PdMg3 [P63/mmc], (11-20) surface plane, d_slab = 9.2 Å | SCAN+rVV10 | workfunction 3.97 eV
NbTa5C6 [P-3m1], neutral interstitial B atom (B_i), pure-element reservoirs, 48-atom supercell | SevenNet-0 (machine-learned potential) | defect formation energy 2.25 eV
CuAgTeO [P4/nmm], (100) surface plane, d_slab = 5.6 Å | DFT (PBEsol) | specific surface energy 0.47 J m-2
Sn2AuPd8 [Immm] | SG4 | average DOS within approximately ±0.4 eV of the Fermi level 0.484 states/eV per atom
WCaO4 [C2/c], Mo dopant on a W site (Mo_W), site fraction 1/4 | HSE06 hybrid DFT (remark: doubtful: it includes the strain energy of another functional's geometry) | substitution energy E_sub 0.49 eV
CaZn2Al2, (100) film, about 8 Å thick, with Si for the outermost Al | SOGGA | theoretical electronic band gap 0.00 eV
CoSrO6At [P312], (11-20) surface plane, d_slab = 5.2 Å | PET-MAD-S 1.6 (machine-learned potential) | specific surface energy 0.80 J m-2
Sn4Cu2Ni [C2/m], (010) surface plane, d_slab = 10.3 Å | vdW-DF2 | average DOS within approximately ±0.2 eV of the Fermi level 0.412 states/eV per atom
Sc2ZrNiCu2Al3 [Amm2] | vdW-DF3-opt1 | average DOS within approximately ±0.4 eV of the Fermi level 0.585 states/eV per atom
GaInNAs [Cm], neutral Ga on the In site (Ga_In) (next to 1 As and 3 N), 32-atom host supercell | BEEF-vdW | average DOS within approximately ±0.4 eV of the Fermi level 0.136 states/eV per atom
Pt2Nb [Immm], Bi dopant on a Nb site (Bi_Nb), site fraction 1/9 | HSE06 hybrid DFT | average DOS within approximately ±0.4 eV of the Fermi level 0.444 states/eV per atom
TaCa2Na3O6 [Fddd], (001) surface plane, d_slab = 9.8 Å | HSE06 hybrid DFT | electron affinity χ 0.84 eV
Sc6As2Te3Se [C2/m], neutral Sc-site vacancy (V_Sc) (next to 1 As, 2 Se and 3 Te), 36-atom host supercell | r²SCAN+SOC | average DOS within approximately ±0.4 eV of the Fermi level 0.463 states/eV per atom
Nb3Ta10 [P-1], neutral Nb-site vacancy (V_Nb) (site 2 of 2), 26-atom host supercell | DFT (PBEsol) | average DOS within approximately ±0.4 eV of the Fermi level 1.282 states/eV per atom
SnPb4STe4 [Cm] | HSE06 hybrid DFT (remark: doubtful) | harmonic average of the effective mass of holes over crystal directions 0.094 m₀
TiTa3Nb2C3 [P3m1], neutral C vacancy (site 1 of 3), 36-atom cell | HSE06 hybrid DFT | average DOS within approximately ±0.4 eV of the Fermi level 0.435 states/eV per atom
ZrHf5O2 [C2] | MACE-MPA-0 (machine-learned potential) | atomic volume 17.3 Å^3/atom
Ti5ZrN6 [P4/mmm], neutral N-site vacancy (V_N) (site 2 of 4), 48-atom host supercell | DFT (PBEsol) | average DOS within approximately ±0.4 eV of the Fermi level 0.417 states/eV per atom
Cs2K2OsO4 [C2/m], (010) surface, 6.4 Å film | r2SCAN meta-GGA | net spin moment 0.22 μB per atom
MgCa3O4 [P4/mmm], S dopant on an O site (S_O) (next to 6 Ca), site fraction 1/16 | B3LYP | theoretical largest energy gap near the Fermi level 5.445 eV | theoretical ε(lowest unoccupied) − ε(highest occupied) 5.445 eV
Co8MoNb3 [P3m1], neutral interstitial N atom (N_i), 36-atom host supercell | HSE06 hybrid DFT | average DOS within approximately ±0.4 eV of the Fermi level 0.426 states/eV per atom | degree of spin polarisation around EF 6.28 % | total spin magnetic moment of the cell 51.68 Bohr magnetons | highest spin magnetic moment among all atomic sites 2.168 Bohr magnetons
β-CdAg2I4 [I-42m], (101) surface plane, d_slab = 5.7 Å | HISS (remark: doubtful: it includes the strain energy of another functional's geometry) | specific surface energy 0.08 J m-2
Cr3Zr2Si [P63/mmc] | v2-sregTM | average DOS within approximately ±0.4 eV of the Fermi level 0.914 states/eV per atom
Al6Ge5 [R-3c] | r2SCAN meta-GGA | cell length a 11.46 Å | c-axis lattice parameter 11.68 Å